First-principles data

compound; space group; theory; near-Fermi-level density of states (DOS, window half-width ≈ 0.2 eV) [states/eV per atom]
cubic AuHfF6; Fm-3m; SOGGA; 0.698
orthorhombic palladium diselenide; Pnnm; optB88-vdW; 0.556